{"formula": "interstitial O at the Σ5 (210)[001] symmetric tilt grain boundary in rock-salt TiN", "case": "most stable interstitial site, one solute atom per 0.80 nm²", "xc": "DFT-r2SCAN", "remark": "not checked against measurements", "segregation energy from an interstitial site in bulk TiN (negative if bound) [eV]": -5.43}